First-principles data

GGA-PBEsol gives ferroelectric orthorhombic HfO$_{2}$ (space group Pca21) with 3.12% of the anion sites occupied by N and 3.12% by H (mechanically free, Hf$_{32}$O$_{60}$N$_{2}$H$_{2}$ cell, homogeneous polarization reversal along the pathway through the tetragonal polymorph) (remark: the same calculation in r2SCAN+rVV10 missed its lab check; real films switch at far lower fields) a forward intrinsic coercive field (maximum-slope estimate from the switching path) of 18.1 MV/cm and a backward-switching intrinsic E$_{c}$, from the steepest gradient of the energy–polarization path of 14.8 MV/cm.

r²SCAN predicts that wurtzite Zn0.67Mg0.33O with S on 8.33% of the anion sites (stress-free, one quasi-random Zn32Mg16O44S4 cell, uniform polarization reversal through the layered hexagonal structure) (remark: the same calculation in r2SCAN+rVV10 missed its lab check; real films switch at far lower fields) has a forward intrinsic coercive field (maximum-slope estimate from the switching path) of 16.3 MV/cm and a backward-switching intrinsic E$_{c}$, from the steepest gradient of the energy–polarization path of 15.4 MV/cm.

r²SCAN predicts that the polar Pca2₁ phase of HfO$_{2}$ with 12.5 cat.% Ti ((111) film, -2% biaxial strain, Hf$_{28}$Ti$_{4}$O$_{64}$ SQS cell, homogeneous polarization switching via the tetragonal phase) (remark: the same calculation in r2SCAN+rVV10 missed its lab check; the tetragonal structure is distorted; real films switch at far lower fields) has a forward intrinsic coercive field (maximum-slope estimate from the switching path) of 8.7 MV/cm and a backward-switching intrinsic E$_{c}$, from the steepest gradient of the energy–polarization path of 27.1 MV/cm.

r²SCAN gives polar orthorhombic (Pca21) ZrO$_{2}$ with La on 12.5% of the cation sites and W on 6.25% of the cation sites (fully relaxed, one Zr$_{26}$La$_{4}$W$_{2}$O$_{64}$ SQS, uniform shift-across (SA) switching path through Pbcm, O passing through the cation planes) (remark: the same calculation in r2SCAN+rVV10 missed its lab check; real films switch at far lower fields) a forward intrinsic coercive field (maximum-slope estimate from the switching path) of 15.3 MV/cm and a backward-switching intrinsic E$_{c}$, from the steepest gradient of the energy–polarization path of 19.0 MV/cm.

DFT-LDA predicts that wurtzite Al0.67Sc0.33N with Mg on 4.17% of the cation sites and Si on 4.17% of the cation sites (stress-free, one quasi-random Al28Sc16Si2Mg2N48 cell, uniform polarization reversal through the layered hexagonal structure) (remark: the same calculation in r2SCAN+rVV10 missed its lab check; real films switch at far lower fields) has a forward intrinsic coercive field (maximum-slope estimate from the switching path) of 7.8 MV/cm and a backward-switching intrinsic E$_{c}$, from the steepest gradient of the energy–polarization path of 8.0 MV/cm.

GGA-PBEsol gives wurtzite Zn0.67Mg0.33O with Hf on 4.17% of the cation sites and compensating vacancies on 4.17% of the cation sites (stress-free, one quasi-random Zn28Mg16Hf2O48 cell, uniform polarization reversal through the layered hexagonal structure) (remark: the same calculation in r2SCAN+rVV10 missed its lab check; real films switch at far lower fields) a forward intrinsic coercive field (maximum-slope estimate from the switching path) of 5.9 MV/cm and a backward-switching intrinsic E$_{c}$, from the steepest gradient of the energy–polarization path of 6.4 MV/cm.

r2SCAN+rVV10 gives polar orthorhombic (Pca21) Hf$_{0.5}$Zr$_{0.5}$O$_{2}$ with Sr on 6.25% of the cation sites and W on 6.25% of the cation sites (fully relaxed, one Hf$_{14}$Zr$_{14}$Sr$_{2}$W$_{2}$O$_{64}$ SQS, uniform shift-across (SA) switching path through Pbcm, O passing through the cation planes) (remark: this method missed its lab check; real films switch at far lower fields) a forward intrinsic coercive field (maximum-slope estimate from the switching path) of 16.1 MV/cm and a backward-switching intrinsic E$_{c}$, from the steepest gradient of the energy–polarization path of 15.3 MV/cm.

GGA-PBEsol predicts that wurtzite AlN with Ga on 4.17% of the cation sites and Gd on 4.17% of the cation sites (stress-free, one quasi-random Al44Ga2Gd2N48 cell, uniform polarization reversal through the layered hexagonal structure) (remark: the same calculation in r2SCAN+rVV10 missed its lab check; real films switch at far lower fields) has a forward intrinsic coercive field (maximum-slope estimate from the switching path) of 27.9 MV/cm and a backward-switching intrinsic E$_{c}$, from the steepest gradient of the energy–polarization path of 28.5 MV/cm.